{"compound": "missing O atom with 2 H atoms added, near the boundary of amorphous La2O3 on amorphous SiO2", "system": "depth in a-SiO2 = 1.6 Å, relative to interface 1", "method": "HISS", "remark": "one site in one model; the defect moves or rebonds away from this site; the passivant doesn't stay bonded at the defect; an unsure charge correction; its depth differs with its charge; not checked against measurements", "binding energy of 2 H relative to free atoms (positive = bound), with the Fermi level at the valence band maximum of amorphous La2O3 [eV]": 12.34, "binding energy of 2 H relative to free atoms (positive = bound), with the Fermi level at midgap of amorphous La2O3 [eV]": 6.99}
{"compound": "monoclinic hafnium oxide", "system": "complex of an O self-interstitial and a Ti-on-Hf substitution, charge +1, spin 1/2, about C1 symmetry, nucleus: O with 2 Hf at 2.05 to 2.07 Å and 1 Ti at 2.08 Å, 3.19 Å from the atom with the most spin", "method": "PBEsol on HSE06 geometries", "a_iso(¹⁷O) [MHz]": -3.63, "anisotropic ¹⁷O hyperfine coupling constant b (A∥ = a + 2b) [MHz]": -3.23, "spin density integrated over the atom's Voronoi cell [electrons]": 0.019}
{"compound": "clean Pt(111)", "system": "ordered monolayer of the thiol C11H25NS (R-SH → RS* + ½ H2, R = 11-aminoundecyl), 5 × 10¹⁴ molecules/cm², 1 per cell", "method": "BEEF-vdW on rev-vdW-DF2 geometries", "remark": "not checked against measurements", "energy change per molecule on reaction of the gas with the uncoated surface (negative if energy is released) [eV]": -1.62, "work function Φ of the uncoated substrate [eV]": 5.92}
{"compound": "gallium phosphide", "space_group": "F-43m, cubic", "system": "In substituting for Ga at the Ga core of a 30° Shockley partial, Burgers vector 1/6⟨112⟩, line along ⟨110⟩, glide plane (111), core structure: glide set, with its core atoms paired along the line, one defect per 15.4 Å of line", "method": "DFT-r2SCAN", "remark": "this method missed its lab check in Si", "dislocation binding energy of the defect with charge 0, positive if attractive [eV]": 0.24}
{"compound": "Ru(0001)-p(2×2)-O (θ = 1/4, hcp sites)", "system": "surface Ru atom (bonded to 9 Ru, and to F of the adsorbate; 1.2 Å below the adsorbate-free surface's top heavy atom) beside intact adsorbed CH2F2, surface coverage 0.99 nm⁻²", "method": "r²SCAN on r²SCAN+rVV10 geometries", "ground-state partial charge on Ru from Bader analysis [e]": 0.10, "q_Bader(Ru) with the core hole (hole charge included) [e]": -0.18}
{"compound": "short-circuited Rh(001)/BaTiO3(001)/Rh(001) capacitor with a tetragonal P4mm film", "system": "17 cation planes thick, BaO-terminated, fcc Rh electrodes strained to the film, abrupt single-domain model", "method": "self-consistent HSE06 on r²SCAN+rVV10 geometries", "remark": "not checked against measurements; a hybrid is unreliable in the metal", "out-of-plane internal field E_int in the film (positive if parallel to the polarization) [MV/cm]": 1.2}
{"compound": "transfer of one hydrogen atom from CH3OH* to the surface, leaving CH2OH*, on Mo(110) initially covered with 2.3 EtCp groups/nm²", "system": "A = 1.75 nm²", "method": "optB88-vdW//rev-vdW-DF2", "remark": "the same calculation in rev-vdW-DF2 missed its lab check on clean surfaces' barriers; it binds differently on the clean surface; the clean surface's cell may differ in width", "transition-state energy relative to that on the clean surface, both referenced to the gas phase [eV]": 0.35}
{"compound": "zinc oxide", "system": "As-on-O substitution, total magnetization (μB): 1 for q = +2, 2 for q = +1, metastable minimum for q = +2", "method": "DD-r²SCAN", "remark": "one charge is never the lowest (negative U); a lower electronic state was found", "double donor level (+1/+2) above Ev [eV]": 0.73, "double donor level (+1/+2) below Ec [eV]": 2.62}
{"compound": "bare Cu2O(111) surface", "system": "band of the antisymmetric Cu-O stretch of O bonded to three Cu and Hf (one mode per cell) at the reacting site after the step HfCl4 → HfCl3* + Cl*, simulation cell of 1.2 nm²", "method": "DFT-PBEsol", "remark": "not checked against measurements; another termination may be more stable; the product may have lower forms", "IR intensity per cell from the dynamic dipole normal to the surface [km/mol]": 0.1}
{"compound": "gas-phase oxidative addition Rh(MeCp) + GeH4 → RhH(GeH3)(MeCp)", "method": "collision theory for hard spheres 5 Å across", "remark": "not checked against measurements; no saddle was found, and the real rate may be far lower; one step's saddle wasn't found in DFT; needs a change of spin, so may be far slower; may be far slower at low pressure", "log10 k (upper bound, k in cm³ molecule⁻¹ s⁻¹, singlet path, high-pressure limit, 100 °C)": -9.5, "log10 k (upper bound, k in cm³ molecule⁻¹ s⁻¹, singlet path, high-pressure limit, 200 °C)": -9.5, "log10 k (upper bound, k in cm³ molecule⁻¹ s⁻¹, singlet path, high-pressure limit, 300 °C)": -9.4, "log10 k (upper bound, k in cm³ molecule⁻¹ s⁻¹, singlet path, high-pressure limit, 400 °C)": -9.4}
{"compound": "amorphous In-Ga oxide (In:Ga = 2:1)", "system": "In atom (bonded to 6 O at 2.13 to 2.36 Å), defect-free, quenched sample 5", "method": "HSE06 on r²SCAN geometries", "remark": "such values missed their lab check, which had only other elements; a learned potential made the glass; the sign means little, as η is near 1", "¹¹⁵In C_Q [MHz]": -143}
{"compound": "the reaction Mo(N(CH3)2)4* → Mo(N(CH3)2)3* + N(CH3)2* on Si-terminated tetragonal MoSi2(112) precovered with 4.8 H per nm²", "system": "1.65 nm² cell", "method": "rev-vdW-DF2", "remark": "this method missed its lab check on clean surfaces' barriers; the saddle has no imaginary mode on a rigid slab; the surface itself rearranges", "Ea from the adsorbed reactant [eV]": 0.44}
{"compound": "CoCl2(10-14) with one added CoCl2 unit", "system": "added Co atom (originally bonded to 4 Cl) carrying 2 C2H5 (the surface has 2 Cl fewer), 1.49 nm² cell", "method": "r²SCAN+rVV10", "Bader charge of the Co atom [e]": 0.80, "net Bader charge of all ligands [e]": -0.41, "Δz of the Co atom (positive outward) [angstrom]": 0.08, "minimum bond length of the Co atom to the surface [angstrom]": 2.29, "no. of Co-surface bonds left": 2}
{"compound": "non-crystalline In–Ga–Zn oxide with [In]:[Ga]:[Zn] = 2:1:1", "system": "O atom (bonded to 3 In and 1 Zn at 2.00 to 2.28 Å), defect-free, melt-quenched sample 8", "method": "DFT-r2SCAN", "remark": "such values missed their lab check; a learned potential made the glass", "¹⁷O QCC (C_Q) [MHz]": 2.73, "electric-field-gradient (EFG) asymmetry η": 0.73}
{"compound": "α-AlF3(01-12) at its fivefold site", "system": "ligand transfer F* + NbCl5 → Cl* + NbFCl4, which hands Cl to a top Al atom (originally bonded to 5 F), 1.92 nm² cell", "method": "RPBE//r²SCAN+rVV10", "remark": "not checked against measurements; the ligand ends on another atom", "ΔE_reaction, most strongly bound state found to noninteracting products [eV]": 0.57}
{"compound": "Cu(hfac)(cod) adsorbed on Al-terminated θ-CuAl2(001) precovered with 3.8 C2H5 per nm²", "system": "1.83 nm² cell, cod: 1,5-cyclooctadiene, hfac: hexafluoroacetylacetonate", "method": "rev-vdW-DF2", "remark": "a rough estimate, and no saddle; the path's top lies elsewhere", "energy barrier for the molecule to penetrate the adlayer, relative to the gas phase [eV]": 0.41}
{"compound": "elementary step Al(CH3)2Cl* → Al(CH3)2* + Cl* over Al/Sc-terminated Al3Sc(111) with 16.4 Al adatoms per nm²", "system": "A = 1.16 nm²", "method": "r²SCAN+rVV10//rev-vdW-DF2", "remark": "the same calculation in rev-vdW-DF2 missed its lab check on clean surfaces' barriers; the surface itself rearranges", "TS energy vs. gas-phase reactant [eV]": -0.94}
{"compound": "alpha-alumina", "space_group": "R-3c, rhombohedral", "system": "W-on-Al substitution, net magnetization 1 μB (q = +2), 2 μB (q = +1)", "method": "DFT-HSE06", "remark": "a lower state was found", "double donor level (+1/+2) above Ev [eV]": 3.16, "double donor level (+1/+2) below Ec [eV]": 4.95}
{"compound": "wurtzite GaN", "space_group": "P63mc", "system": "Zn on Ga's site next to a vacancy of N, charge +1, spin 1/2, about Cs symmetry, nucleus: Ga with 4 N at 1.93 to 1.98 Å, 3.07 Å from the atom with the most spin, mean of 2 alike", "method": "DFT-HSE06", "remark": "this charge is never the stable one; rough, as it's sensitive to the k-mesh; the isotropic part lacks core polarization", "isotropic hf interaction constant a of ⁶⁹Ga [MHz]": 20.8, "dipolar hyperfine coupling T(⁶⁹Ga) (A∥ = A_iso + 2T) [MHz]": 1.56}
{"compound": "(101) surface of α-cristobalite SiO2 with 4.9 Q³ silanols/nm²", "system": "band of the antisymmetric N-C stretch of CH3 bonded to N (mixed with the rock of CH3 bonded to N; the lower in wavenumber of 2 such; one mode per cell) at the reacting site after the step O-HfCl3* + Me2NNH2 → O-HfCl2(NHNMe2)* + HCl (earlier: HfCl4 binds at O-H and loses Cl as HCl), simulation cell of 1.6 nm²", "method": "rev-vdW-DF2", "remark": "the product may have lower forms", "⟨d⟩ of the stretching bonds [angstrom]": 1.475}
{"compound": "amorphous Ga-Zn oxide (Ga:Zn = 2:1)", "system": "O atom (of a hydroxyl; neighbours Ga at 1.88 Å (which has 4 O), Zn at 2.02 Å (4 O); H at 0.980 Å; 0.98 Å from the defect) at interstitial H (charge +1; as a hydroxyl; nearest metals Ga at 2.4 Å, Zn at 2.4 Å, Ga at 2.6 Å, Ga at 3.1 Å and Ga at 3.3 Å)", "method": "HSE06 on r²SCAN geometries", "remark": "such values missed their lab check; a learned potential made the glass", "¹⁷O QCC (C_Q) [MHz]": -5.89, "electric-field-gradient (EFG) asymmetry η": 0.89}
{"compound": "oxidative attack of aqueous H2O2 on the Si–C bond of the Si(OSiH3)2(OH)-CH3 cluster used to model a low-κ organosilicate", "system": "stepwise oxidation mechanism, 3 additional explicit waters, etchant concentration 1 mol/L", "method": "PBE0-D3(BJ)/SMD//B3LYP-D4", "remark": "this method missed its lab check", "reactant-complex free energy at 25 °C, referenced to the free reactants [kJ/mol]": 22.6, "ΔG of the adduct intermediate with respect to the separate reactants at 25 °C [kJ/mol]": 107.0, "ΔG(TS2) relative to separated reactants at 25 °C, C–O forms, Si–C breaks, O–O breaks and H transfers [kJ/mol]": 162.3, "G(product complex) − G(separated reactants) at 25 °C [kJ/mol]": -302.9}
{"compound": "HZO", "space_group": "Pc, monoclinic", "system": "complex of H at an interstitial site and an Y-on-Zr substitution, total magnetization (μB): 1 for q = -1, 0 for q = -2, metastable minimum for q = -1", "method": "HSE06 + one-dimensional multiphonon theory", "remark": "one charge is never the lowest (negative U); from an extrapolated curve; such values missed their lab check badly, and real capture can be far faster", "direct MPE electron capture cross section at 300 K (initial charge -1) [cm²]": 3e-18, "direct MPE electron capture cross section at 150 K (initial charge -1) [cm²]": 5.1e-19, "direct MPE electron capture cross section at 450 K (initial charge -1) [cm²]": 6.6e-18, "electron trapping coefficient at 300 K via direct multiphonon emission, trap charge state -1 prior to capture [cm³/s]": 2.6e-11, "Eσ for electron capture near 300 K, initial charge state q = -1 [eV]": 0.06}
{"compound": "hydrogenated amorphous silicon carbide (a-SiC:H, 42 at.% H, Si40C44H60 cell)", "system": "reaction Si-C + H2S → Si-SH + H-C of one molecule with one Si-C bond, one scissile bond of 1.9 Å picked for a low-energy TS, attacked Si centre bearing 4 C, departing C bearing 4 Si at 86°, 121° and 122° to the scissile bond", "method": "r²SCAN+rVV10", "remark": "the glass is a bond-switching model", "zero-point shift in the energy of the molecular precursor state at the bond (free gas and empty glass as reference) [eV]": 0.08, "zero-point contribution to the energy of reaction (referenced to the isolated molecule and pristine glass) [eV]": 0.15}
{"compound": "product complex of the gas-phase ligand exchange Nb((CH3)3CN)(N(CH3)2)3 + AlH(CH3)2 → NbH((CH3)3CN)(N(CH3)2)2 + Al(N(CH3)2)(CH3)2", "system": "singlet spin state", "method": "ωB97X-D3(BJ)", "S − S(separated reactants) at 298 K and 1 bar [J/(mol K)]": -223.6, "length of the additional N-Al bond between the two reactants [angstrom]": 1.94, "MBO of the extra N–Al bond between the two reactants": 0.56, "Hirshfeld charge of the first reactant fragment [e]": 0.21}
{"compound": "formation of AlH(CH2)(CH3) and CHF3 from AlH(CH3)2 and CF3 via gas-phase abstraction", "method": "PBE0-D3(BJ)//ωB97X-D3(BJ)", "reaction enthalpy ΔHr (298 K) [kJ/mol]": -26.1}
{"compound": "amorphous oxide of In and Zn in the atomic ratio 5:1", "system": "O atom (bonded to 4 In; 3.68 Å from the defect) at an O vacancy holding one H (charge -1; as H on metal; the missing O was bonded to 3 In; nearest metals In at 1.8 Å, In at 2.1 Å, In at 2.4 Å, In at 3.4 Å and In at 3.6 Å)", "method": "HSE06 on r²SCAN geometries", "remark": "such values missed their lab check; a learned potential made the glass; it may ionize in a larger cell; metals trap two of the electrons, and in HSE06 such forms are almost never as stable as charge +1", "¹⁷O QCC (C_Q) [MHz]": 1.48}
{"compound": "Sb-doped InGaZnO4 (R3m, 6.25% of Ga sites, 7.7×10²⁰ cm⁻³)", "system": "Ga and Zn separated into different layers, periodic neutral dopants, undoped r2SCAN lattice parameters, site sym. 3m, w/o SOC", "method": "DFT-r2SCAN", "remark": "not checked against measurements; another form is close in energy, and other methods may prefer it", "calculated centre of gravity of the impurity band in the band gap above the top of the valence band [eV]": 1.57, "calculated energy of the in-gap impurity band bottom with respect to the valence band edge [eV]": 1.20, "calculated upper edge of the in-gap impurity band relative to the VBM [eV]": 1.65, "filling factor of the impurity band within the energy gap [%]": 100, "fraction of the in-gap impurity band localized on Sb [%]": 28, "contribution from the neighbours of Sb to the impurity band in the band gap [%]": 44}
{"compound": "atomic O on the Si/Ti-terminated Ti5Si3(0001) surface", "system": "2.1 O atoms/nm², most stable site", "method": "rev-vdW-DF2", "remark": "this method missed its lab check on pure metals", "adsorption energy Ead of oxygen with μ_O = E(H2O) − E(H2) (gas-phase molecules, Ead < 0 exothermic) [eV]": -3.20}
{"compound": "the aqueous oxidation of the Ge-Ge bond of GeH(GeH3)(OH)-GeH3 (a cluster model of germanium) by H2O2 with HCl", "system": "3 further explicit waters, etchant at 1 mol/L, its parts already together, multistep oxidation", "method": "LC-ωPBE-D3(BJ)/SMD//B3LYP-D4", "remark": "this method missed its lab check", "reactant-complex free energy at 25 °C, referenced to the free reactants [kJ/mol]": 1.7, "free energy of intermediate 1 (adduct) at 25 °C with respect to the separated reactants [kJ/mol]": 10.4, "relative free energy at 25 °C of the adduct formed as the second intermediate, with the sum of the isolated reactants set to zero [kJ/mol]": 30.3, "Gibbs energy of the third transition state relative to the separated reactants (2 Ge-O bonds form, Ge-Ge breaks, O-O breaks and H transfer, 25 °C) [kJ/mol]": 142.7, "G(product complex) − G(separated reactants) at 25 °C [kJ/mol]": -366.6}
{"compound": "gaseous Y(iPr-fmd)", "system": "name: (N,N'-diisopropylformamidinato)yttrium", "method": "G0W0@ωB97X-D3(BJ)//ωB97X-D3(BJ)", "remark": "not checked against measurements", "BE of occupied level 13 (levels counted from the highest, degeneracies grouped) [eV]": 14.9, "BE of occupied level 14 (levels counted from the highest, degeneracies grouped) [eV]": 15.4, "BE of occupied level 15 (levels counted from the highest, degeneracies grouped) [eV]": 16.8, "BE of occupied level 16 (levels counted from the highest, degeneracies grouped) [eV]": 18.9, "BE of occupied level 17 (levels counted from the highest, degeneracies grouped) [eV]": 19.0, "BE of occupied level 18 (levels counted from the highest, degeneracies grouped) [eV]": 20.4}
{"compound": "zinc selenide", "system": "Si-on-Zn substitution, defects of charge +2 at 1 × 10²⁰ cm⁻³, no scattering by free electrons or holes", "method": "r²SCAN + T-matrix and Boltzmann transport", "remark": "this method missed its lab check on dopants that give free carriers; the defect's scattering is probably a little low", "mode-averaged phonon-defect scattering rate at 0.5 THz with only the interatomic force constants (IFCs) perturbed [ns⁻¹]": 0.023, "mode-averaged phonon-defect scattering rate at 1 THz with only the interatomic force constants (IFCs) perturbed [ns⁻¹]": 0.45, "mode-averaged phonon-defect scattering rate at 1.5 THz with only the interatomic force constants (IFCs) perturbed [ns⁻¹]": 8.1, "mode-averaged phonon-defect scattering rate at 2 THz with only the interatomic force constants (IFCs) perturbed [ns⁻¹]": 65, "mode-averaged phonon-defect scattering rate at 3 THz with only the interatomic force constants (IFCs) perturbed [ns⁻¹]": 54}